Simulation summary

We ran DFT-r2SCAN on cubic Ba$_2$BiTaO$_6$ in Fm-3m and found that its energy relative to the Pmm2 structure is -117.5 meV/atom.
We ran DFT-r2SCAN on CaPbSn$_2$O$_6$ in Fm-3m and found that its energy relative to the Pmm2 structure is 22.27 meV/atom.